1. interstitially incorporated C close to where the SiO2 film meets the 4H-SiC(1-100) substrate, 1.0 Å into the amorphous SiO2 from interface 2, bonded to 1 C + 1 O at charge +2, bonded to 1 C + 1 O + 1 Si at charge -2: HISS (remark: one site in one model; a metastable level in HSE06; includes a wider rearrangement of the stack; the defect moves or rebonds away from this site; not converged with the cell's size; the same calculation in HSE06 missed its lab check) +1/0 trap level above the valence band edge of 4H-SiC 0.42 eV